Ti4SnSbN2 [P-6m2] | r2SCAN meta-GGA | resistivity times mean free path along worst axis 31.9 ×10⁻¹⁶ Ω m²
Sn$_7$Rh$_5$ [I4mm, tetragonal] | r2SCAN meta-GGA | calculated band gap with spin-orbit coupling 0.00 eV
YLaRb$_2$Se$_4$ [P2/m, monoclinic] | r²SCAN+rVV10 | hole mass (at 3° from a) 0.61 m_e | hole mass (along b) 0.75 m_e | hole mass (at 3° from the normal to the ab plane) 3.4 m_e
TaPuBa$_2$O$_6$ [Fm$\bar{3}$m, cubic] | HSE06 hybrid DFT | calculated band gap 1.96 eV
La2ZnGe6 [Cmce] | r2SCAN meta-GGA | nearest neighbours (Ge–Ge) 2.47 Å | nearest neighbours (Zn–Ge) 2.56 Å | nearest neighbours (La–Ge) 3.17 Å
AlInSr$_6$ [I4/mmm, tetragonal] | r2SCAN meta-GGA | electrons per atom (filled shells, In 5s) 1.7 | band centre from the Fermi level (filled shells, In 5s) -5.16 eV | electrons per atom (filled shells, In 5p) 3.1 | band centre from the Fermi level (filled shells, In 5p) -1.16 eV | electrons per atom (filled shells, Al 3p) 2.9 | band centre from the Fermi level (filled shells, Al 3p) -1.10 eV
Y$_3$CSe$_2$ [Fddd, orthorhombic] | r2SCAN meta-GGA | electrons per atom (filled shells, Y 4d) 2.0 | electrons per atom (filled shells, C 2p) 3.4 | band centre from the Fermi level (filled shells, C 2p) -2.30 eV | electrons per atom (filled shells, Se 4p) 4.6 | band centre from the Fermi level (filled shells, Se 4p) -4.68 eV
Ga$_4$Pd$_3$NiLa$_2$ [P$\bar{4}$m2, tetragonal] | r2SCAN meta-GGA | nearest neighbours (Ni–Ga) 2.47 Å | nearest neighbours (Pd–Ga) 2.47 Å | nearest neighbours (La–Ni) 3.26 Å
PaSc$_2$Cs$_2$Te$_6$ [C2/m, monoclinic] | r²SCAN+rVV10 | distance to the next valence band of its spin 0.89 eV | distance to the valence top of the other spin 0.77 eV
C$_8$H$_{10}$ClN$_3$O$_2$ [P$\bar{1}$, triclinic] | r²SCAN+rVV10 | mean Bader basin volume (C) 8.8 Å³ | mean Bader basin volume (H) 4.2 Å³ | mean Bader basin volume (O) 17.5 Å³ | mean Bader basin volume (N) 14.8 Å³ | mean Bader basin volume (Cl) 36.1 Å³
IrScSi [Pnma, orthorhombic] | r2SCAN meta-GGA | calculated band gap 0.00 eV
CrHP$_2$O$_7$·7H$_2$O [P$\bar{1}$, triclinic] | r²SCAN+U+rVV10 shifted to the HSE06 gap | onset of direct absorption at 1 per μm 5.80 eV | calculated onset above band gap 0.09 eV | onset of direct absorption at 10 per μm 7.17 eV | direct absorption at 589 nm 0.00 per μm | efficiency of an ideal solar cell 0.5 μm thick by direct absorption 0.0 %
NpLa$_2$Rb$_3$Te$_6$ [C2/m, monoclinic] | r²SCAN+rVV10 | net moment 0.33 μB/atom
Zn$_2$HgCs$_3$F$_9$ [P$\bar{3}$m1, trigonal] | r2SCAN meta-GGA | energy of formation -2.58 eV/atom
RhMo$_3$Ti$_4$ [Pmmm, orthorhombic] | r2SCAN meta-GGA | absorption of a small sphere in water (400 to 700 nm) 12 μm²/μm³ | absorption of a small sphere in water (700 to 1350 nm) 4.2 μm²/μm³
SnAgLa$_3$ [C2/m, monoclinic] | r2SCAN meta-GGA | mean Bader basin volume (La) 28.5 Å³ | mean Bader basin volume (Ag) 30.7 Å³ | mean Bader basin volume (Sn) 39.7 Å³
In$_4$Mg$_3$Sr$_2$ [Cmce, orthorhombic] | r2SCAN meta-GGA | mean Bader charge (Sr) 1.30 e | mean Bader charge (Mg) 1.27 e | mean Bader charge (In) -1.61 e
RbK2GdF6 [C2/m] | r2SCAN meta-GGA | electron density of states mass 0.39 m_e | effective density of conduction states at 300 K 6.1e+18 per cm³ | distance to the next conduction band of its spin 0.19 eV | distance to the conduction bottom of the other spin 0.07 eV | hole mass 38 m_e | hole density of states mass 21 m_e
Al$_2$Ag$_2$Ba [P4/nmm, tetragonal] | r2SCAN meta-GGA | width of hyperbolic range 0.00 eV | mean interband ε2 from 800 to 2500 nm 36
Bi$_4$La$_4$O$_3$S$_8$F [I$\bar{4}$2m, tetragonal] | r²SCAN+rVV10 | electrons per atom (filled shells, Bi 6p) 2.0 | band centre from the Fermi level (filled shells, Bi 6p) -4.56 eV | electrons per atom (filled shells, O 2p) 4.7 | band centre from the Fermi level (filled shells, O 2p) -3.89 eV | electrons per atom (filled shells, S 3p) 4.6 | band centre from the Fermi level (filled shells, S 3p) -3.53 eV
Cr$_8$W [I4/mmm, tetragonal] | r2SCAN meta-GGA | net moment 0.00 μB/atom
InF$_3$ [Pm$\bar{3}$m, cubic] | r2SCAN meta-GGA | electrons per atom (filled shells, In 5s) 0.4 | band centre from the valence band top (filled shells, In 5s) -4.10 eV | electrons per atom (filled shells, In 5p) 0.5 | band centre from the valence band top (filled shells, In 5p) -2.08 eV | electrons per atom (filled shells, F 2p) 5.7 | band centre from the valence band top (filled shells, F 2p) -1.00 eV
OsK$_2$COBr$_5$ [Pnma, orthorhombic] | r²SCAN+rVV10 | net moment 0.00 μB/atom
PtPdNbTa [P4mm, tetragonal] | r2SCAN meta-GGA | nearest neighbours (Ta–Pt) 2.69 Å | nearest neighbours (Nb–Pd) 2.71 Å
Al$_2$InMg$_8$ [Imm2, orthorhombic] | r2SCAN meta-GGA | nearest neighbours (Mg–Al) 2.84 Å | nearest neighbours (Mg–In) 2.97 Å
Pu$_3$MgK$_2$O$_{12}$ [P$\bar{1}$, triclinic] | r²SCAN+U | net moment 0.11 μB/atom
WFeRa$_2$O$_6$ [I4/mmm, tetragonal] | r²SCAN+U | energy above hull 0.0 meV/atom | density 9.17 g/cm³
Bi$_4$Au$_3$ [C2/m, monoclinic] | r²SCAN+rVV10 | volume 26.5 Å³/atom
Fe$_2$NiSr$_3$O$_9$ [P$\bar{3}$m1, trigonal] | r²SCAN+U | magnetisation 0.58 T | spin polarisation at Fermi level -37 %
MoRu2Zn [P4/mmm] | r2SCAN meta-GGA | volume 14.0 Å³/atom
PmK$_3$Cl$_6$ [P2$_1$/c, monoclinic] | HSE06 hybrid DFT (remark: 4f levels left out) | calculated band gap 6.70 eV
AuIn5Se8 [P-42m] | r²SCAN+rVV10 | energy above hull 26 meV/atom | cohesive energy 3.34 eV/atom | density 5.95 g/cm³ | formation energy with spin-orbit coupling -0.579 eV/atom